DFT results

rhombohedral intermetallic Ti3Rh4Au (space group R-3m) by r²SCAN -> volume-specific absorption cross-section σ_abs/V of a small sphere in H₂O (400–700 nm) 7.6 μm²/μm³, volume-specific absorption cross-section σ_abs/V of a small sphere in H₂O (700–1350 nm) 4.1 μm²/μm³
Sc6In2ON (space group Fm-3m) by r²SCAN -> volume 17.6 Å3/atom
trigonal intermetallic Ni6GaAl2 (space group P-3m1) by r²SCAN -> real part of the dielectric function at 633 nm -7.3, optical dielectric constant (imaginary part, 633 nm) 15
orthorhombic Ba3GaS4Cl (space group Pnma) by r²SCAN+rVV10 -> elastic constant C11 68.9 GPa, elastic constant C12 30.1 GPa, elastic constant C13 29.3 GPa, elastic constant C22 91.6 GPa, elastic constant C23 35.1 GPa, elastic constant C33 66.3 GPa
cubic La6In2NF (space group Fm-3m) by r²SCAN+rVV10 -> elastic constant C11 124 GPa, elastic constant C12 33.1 GPa, elastic constant C44 32.2 GPa
Au5Al2Bi (space group Immm) by r²SCAN -> volume 19.7 Å3/atom
BiGaTeO6 (space group P312) by r²SCAN -> 2p-projected electron count per O site in the occupied bands 5.0, occupied O 2p band center relative to the valence band maximum -3.15 eV
triclinic C26H16N8O4 (space group P-1) by r²SCAN+rVV10 -> 2p-projected electron count per N site in the occupied bands 3.5, occupied N 2p band center relative to the valence band maximum -4.54 eV
Li3Mg5GeSb3 (space group R3m) by r²SCAN -> E(VB) − E(VB−1) 0.00 eV
monoclinic Cs2RbRuO4 (cesium rubidium ruthenium oxide) (space group C2) by r²SCAN -> size of the Ru NMR quadrupolar coupling CQ 12.4 MHz, highest zero-field quadrupole resonance frequency of the Ru nuclei 3.70 MHz
monoclinic tristrontium uranate (space group P21/c) by r²SCAN -> elastic constant C11 168 GPa, elastic constant C12 79.3 GPa, elastic constant C13 67.0 GPa, elastic constant C22 180 GPa, elastic constant C23 65.2 GPa, elastic constant C33 150 GPa
orthorhombic intermetallic Ti3Pt5 (space group Ibam) by r²SCAN -> shear modulus of elasticity 77.2 GPa, modulus of elasticity in tension 207 GPa, Poisson's ratio 0.34, density 15.1 g/cc, inverse volume compressibility 220 GPa, universal anisotropy index A^U 0.53
Sc3MnGa3Ge2 (space group P-62m) by r²SCAN -> Sc-site Vzz -0.95 ×10²¹ V/m², scandium electric field gradient (EFG) asymmetry parameter 0.22, size of the Sc NMR quadrupolar coupling CQ 5.06 MHz, highest zero-field quadrupole resonance frequency of the Sc nuclei 1.08 MHz, Ga-site Vzz -7.33 ×10²¹ V/m², gallium electric field gradient (EFG) asymmetry parameter 0.34
Eu(SCN)2 (space group C2/c) by r²SCAN shifted to the HSE06 gap -> n at 589 nm along the indicatrix axis 36° from the crystallographic c axis 1.81, 589 nm refractive index along an indicatrix axis inclined at 35° to a 2.13, n (E ∥ b, λ = 589 nm) 2.30
Sr3AgGa (space group Cmcm) by r²SCAN+rVV10 -> 4d-projected electron count per Ag site in the occupied bands 9.9, EF-referenced center of mass of the occupied Ag 4d partial DOS -4.72 eV, 4s-projected electron count per Ga site in the occupied bands 1.7, EF-referenced center of mass of the occupied Ga 4s partial DOS -5.64 eV, 4p-projected electron count per Ga site in the occupied bands 3.3, EF-referenced center of mass of the occupied Ga 4p partial DOS -0.90 eV
rhombohedral Ba2Ta3WO12 (barium tantalum tungsten oxide) (space group R-3m) by r²SCAN+U -> bulk modulus 102 GPa
Ca3Ni2Si3 (space group Cmcm) by r²SCAN -> average QTAIM atomic volume of Ca 14.2 Å^3, average QTAIM atomic volume of Ni 18.8 Å^3, average QTAIM atomic volume of Si 24.9 Å^3
In2SiTe6 (space group C2/c) by r²SCAN+rVV10 -> elastic constant C44 13.2 GPa, elastic constant C55 14.3 GPa, elastic constant C66 14.0 GPa, elastic constant C15 10.1 GPa, elastic constant C25 3.0 GPa, elastic constant C35 8.4 GPa
tetragonal intermetallic ThIrIn5 (space group P4/mmm) by r²SCAN -> volume-specific absorption cross-section σ_abs/V of a small sphere in H₂O (400–700 nm) 15 μm²/μm³, volume-specific absorption cross-section σ_abs/V of a small sphere in H₂O (700–1350 nm) 6.2 μm²/μm³
tetragonal CaRhAlSi2 (calcium rhodium aluminum silicide) (space group I-4m2) by r²SCAN -> mean Bader charge on calcium atoms 1.36 e, mean Bader charge on rhodium atoms -1.20 e, mean Bader charge on aluminum atoms 1.97 e, mean Bader charge on silicon atoms -1.06 e
hexagonal BaAuSb (barium gold antimonide) (space group P63/mmc) by r²SCAN+rVV10 -> mean Bader charge on barium atoms 1.36 e, mean Bader charge on gold atoms -0.81 e, mean Bader charge on antimony atoms -0.55 e
monoclinic C8H12N2O6 (space group P21/c) by r²SCAN+rVV10 -> density of states effective mass for electrons 5.5 m_0, CB effective density of states at 300 K 3.2e+20 cm^-3, gap to the next-higher conduction band 0.00 eV, hole effective mass 7.9 m_0, m*_DOS,h 11 m_0, NV (300 K) 9.7e+20 cm^-3
rhombohedral CdPaCl6 (cadmium protactinium chloride) (space group R-3) by r²SCAN+rVV10 -> occupied Cl 3p band center relative to the valence band maximum -3.99 eV
Au14ZnSn (space group P4/mmm) by r²SCAN -> average QTAIM atomic volume of Au 18.2 Å^3, average QTAIM atomic volume of Zn 11.9 Å^3, average QTAIM atomic volume of Sn 16.1 Å^3